At the rev-vdW-DF2//r2SCAN+rVV10 level, the etch step (*Si)2(*SiH)Si(CH3) + H2O(g) → (*Si)2Si(CH3)(OH) + *SiH2 (H2O breaking the Si-Si dimer bond) on Si(100)-(2×1), with one H on each dimer atom (1.18 nm² cell) (remark: not checked against measurements) shows an adsorption energy before reaction (negative if bound) of -0.18 eV and a reaction energy (from the separated reactants to the product) of -0.60 eV.